SiO2(101) (α-cristobalite, 4.9 single silanols/nm²), band of the O-H stretch of hydrogen-bonded OH bonded to Si (one mode per cell) at the reacting site before the step O-Ru(C5H5)* + H2O + H2O → O-Ru(OH)* + CpH + H2O (earlier: RuCp2 binds at O-H and loses Cp as CpH), cell area 1.6 nm² | DFT (PBEsol) (remark: such values missed their lab check in r2SCAN+rVV10) | harmonic normal-mode frequency: 3278 cm^-1